Simulation summary

| compound | system | functional | remark | result |
|---|---|---|---|---|
| SiHF* dissociation to SiH* + F* at the (111) surface of rhodium | - | optB88-vdW//rev-vdW-DF2 | not checked against measurements | surface reaction energy ΔE, each adsorbate in its own cell 1.04 eV |
| vacuum-separated HfO2 (101) slab containing 8 cation planes and constructed from the non-centrosymmetric orthorhombic structure (space group Pca2_1) | P along c, 1 F⁻ added to the P+ surface and 1 H⁺ to the P− surface per 36 Å² | r2SCAN+rVV10 | the same calculation in HSE06 missed its lab check; sensitive to the arrangement of H; the k-mesh can miss a band edge | E_vac − E_VBM(bulk) at the positive polar surface 7.05 eV; IE from the bulk valence band edge (P⁻ face) 6.17 eV |
| gas-phase reaction PMeCl2 → PCl2 + Me | - | a collision-limit estimate on PBE0-D3(BJ) | not checked against measurements | upper bound on log10(k∞/s⁻¹) at 200 °C -13.2; upper bound on log10(k∞/s⁻¹) at 300 °C -7.7; upper bound on log10(k∞/s⁻¹) at 400 °C -3.9 |
| reactant complex for gas-phase abstraction from RhH(CO)4 by CH3 to give Rh(CO)4 and CH4 | multiplicity = 2 | ωB97X-D3(BJ) | - | ΔS(298 K, 1 bar) relative to separated reactants -78.1 J/(mol K); Hirshfeld partial charge summed over the first reactant's atoms -0.01 e; fragment spin population of reactant 1 0.04 |
| a-HfO2 between two Ti3AlC(001) contacts | Al atom (bonded to 8 Ti at 2.85 to 3.13 Å and 1 Hf at 3.30 Å; 1.7 Å from the defect's centre; in the electrode's outer plane) at an O vacancy (1.8 Å into the amorphous HfO2 from the electrode's outer plane) in a stack | PBEsol ΔSCF on r2SCAN geometries | atoms' shifts narrowly missed their lab check; one small model of the interface; the stack's own moments are left out; the frozen core made Al's shifts 12% off in test molecules | Al 2p chemical shift relative to the same atom in the absence of the defect -0.34 eV; initial-state term of ΔEB(Al 2p) relative to the same atom in the defect-free model -0.14 eV; core-hole screening contribution to the Al 2p shift with respect to the same atom in the absence of the defect -0.20 eV |
| gas-phase reaction Si(OH)2 → Si(OH) + OH | - | a collision-limit estimate on ωB97M-V//PBE0-D3(BJ) | not checked against measurements | upper bound on log10(k∞/s⁻¹) at 200 °C -40.5; upper bound on log10(k∞/s⁻¹) at 300 °C -30.3; upper bound on log10(k∞/s⁻¹) at 400 °C -23.2 |
| elementary step *SiCl3N(C(CH3)(NCH(CH3)2))(CH(CH3)2) → *SiCl2N(C(CH3)(NCH(CH3)2))(CH(CH3)2) + *Cl on the Ni/Si termination of NiSi(111) | - | harmonic transition-state theory on r2SCAN+rVV10//rev-vdW-DF2 | the same calculation in rev-vdW-DF2 missed its lab check on barriers; a lower, chelated state may have been missed | lg(k_fwd/s⁻¹) at 200 °C 6.3; lg(k_fwd/s⁻¹) at 300 °C 7.4; lg(k_fwd/s⁻¹) at 400 °C 8.1 |
| Ta-doped Cu Σ5 (310)[001] symmetric tilt grain boundary (fcc) | one segregated atom for every 0.81 nm² of boundary | r2SCAN | this method missed its lab check | segregation energy at the preferred site with respect to the substitutional position in bulk Cu (negative = exothermic) -1.10 eV |